DFT results

| Formula | Case | Functional | Remark | Log10 of the uptake rate on oxidised Mo over that on SiO2 (150 °C) | Log10 of the uptake rate on oxidised Mo over that on SiO2 (250 °C) | Log10 of the uptake rate on oxidised Mo over that on SiO2 (350 °C) |
|---|---|---|---|---|---|---|
| amorphous MoO3 with 4.1 OH per nm² (a model of molybdenum's native oxide) versus amorphous SiO2 with 4.1 OH per nm² | initial uptake of HfCl4 after the inhibitor trimethoxy(propyl)silane (100 Pa; a layer with a one-molecule gap in each cell wherever it stays), precursor at 10 Pa | transition-state theory on HSE06-D3(BJ)//r2SCAN+rVV10 (no better than guessing on published processes) | r2SCAN+rVV10 missed its lab check on sticking probabilities; first steps on ideal surfaces, not a film's selectivity; one patch of a glass that a learned potential made; the slab has a lower form; this approach missed its lab check on selectivity; uptake on oxidised Mo is rough | -0.2 | -0.4 | -0.7 |